DFT results

crystal	case	theory	distance between V and its nearest neighbor Ge in the 0 charge state [angstrom]	displacement of V from the lattice site in charge state 0 [angstrom]	distance between V and its nearest neighbor Ge in the -1 charge state [angstrom]	displacement of V from the lattice site in charge state -1 [angstrom]
diamond-cubic Ge	vanadium at a substitutional site	HSE06	2.49	0.23	2.45	0.12